First-principles data

| crystal | symmetry | system | functional | remark | result |
|---|---|---|---|---|---|
| NiSi2 | Fm-3m | (110) surface, 9.5 Å film | DFT (PBEsol) | - | mean NN distance 2.302 angstrom; separation of the film's two opposite outermost atomic planes 7.696 angstrom; min. internuclear distance 2.262 angstrom |
| (110)-oriented Heusler MnNi₂Sb surface | - | 6.2 Å slab | DFT-LDA | - | mean NN distance 2.489 angstrom; separation of the film's two opposite outermost atomic planes 4.599 angstrom; min. internuclear distance 2.444 angstrom |
| ZrSn₃Se₈ | P-3m1, trigonal | 2D sheet, 2L | r2SCAN+D3(BJ) | - | mean NN distance 2.698 angstrom; distance between the outermost atomic planes 9.400 angstrom; average interlayer distance d 6.231 angstrom |
| (100)-oriented FeNiB₂ surface | Pmn2₁, orthorhombic | 7.7 Å slab | DFT (PBEsol) | doubtful | mean NN distance 1.932 angstrom; separation of the film's two opposite outermost atomic planes 6.168 angstrom; min. internuclear distance 1.797 angstrom |
| (010)-oriented VWGe₂Si₂ surface | Cmmm, orthorhombic | 16.1 Å slab | DFT (PBE) | - | mean NN distance 2.586 angstrom; separation of the film's two opposite outermost atomic planes 15.25 angstrom; min. internuclear distance 2.407 angstrom |
| (110)-oriented SrMgScCd surface | P4mm, tetragonal | 5.2 Å slab | DFT-LDA | - | mean NN distance 2.923 angstrom; separation of the film's two opposite outermost atomic planes 3.103 angstrom; min. internuclear distance 2.758 angstrom |
| (001)-oriented thallium chloride surface | Fm-3m, cubic | 13.1 Å slab | DFT (PBE) | - | mean NN distance 3.038 angstrom; separation of the film's two opposite outermost atomic planes 9.810 angstrom; min. internuclear distance 3.031 angstrom |
| (100)-oriented In₂AlNAs₂ surface | Imm2, orthorhombic | 3.8 Å slab | DFT (PBE) | - | mean NN distance 2.246 angstrom; separation of the film's two opposite outermost atomic planes 3.954 angstrom; min. internuclear distance 1.796 angstrom |
| (11-20)-oriented Pb₂SSe surface | P3m1, trigonal | 7.6 Å slab | DFT (PBEsol) | - | mean NN distance 2.724 angstrom; separation of the film's two opposite outermost atomic planes 5.092 angstrom; min. internuclear distance 2.649 angstrom |
| (010)-oriented ZrTiSi₂ surface | Pmn2₁, orthorhombic | 13.5 Å slab | DFT (PBE) | - | mean NN distance 2.523 angstrom; separation of the film's two opposite outermost atomic planes 11.98 angstrom; min. internuclear distance 2.416 angstrom |
| (110)-oriented LiAg₂Cd surface | P4/mmm, tetragonal | 9.1 Å slab | DFT (PBEsol) | - | mean NN distance 2.753 angstrom; separation of the film's two opposite outermost atomic planes 7.689 angstrom; min. internuclear distance 2.687 angstrom |
| YAgIn | I4mm | (110) surface, 7.4 Å film | DFT (PBE) | - | mean NN distance 3.003 angstrom; separation of the film's two opposite outermost atomic planes 5.115 angstrom; min. internuclear distance 2.909 angstrom |
| (001)-oriented Ni₃Ga₄ surface | C2/m, monoclinic | 9.1 Å slab | DFT (PBEsol) | - | mean NN distance 2.372 angstrom; separation of the film's two opposite outermost atomic planes 7.404 angstrom; min. internuclear distance 2.339 angstrom |
| (001)-oriented rutile germanium dioxide surface | P4₂/mnm, tetragonal | 5.8 Å slab | DFT (PBE) | - | mean NN distance 1.819 angstrom; separation of the film's two opposite outermost atomic planes 6.360 angstrom; min. internuclear distance 1.819 angstrom |
| (10-11)-oriented ε-indium sulfide surface | - | 5.5 Å slab | DFT (PBE) | - | mean NN distance 2.472 angstrom; separation of the film's two opposite outermost atomic planes 5.082 angstrom; min. internuclear distance 2.400 angstrom |
| Sn₂PtS₃Se₃ | Cm, monoclinic | 2D sheet, 2L | r2SCAN+rVV10 | - | mean NN distance 2.518 angstrom; distance between the outermost atomic planes 9.137 angstrom; average interlayer distance d 5.941 angstrom |